Calculated properties

| Crystal | System | Theory | Shortest bond length between an S atom of the adsorbate and an Rh atom of the surface [angstrom] |
|---|---|---|---|
| S adatom on a bare Rh(111) slab | coverage of 1.01 nm⁻² | r2SCAN+rVV10 | 2.23 |